Calculated properties

BaPt<sub>2</sub>Ga<sub>3</sub> (Cmcm) by r²SCAN → reflectance (λ = 450 nm) 48 %, reflectance (λ = 550 nm) 56 %, reflectance (λ = 633 nm) 54 %, reflectance (λ = 650 nm) 54 %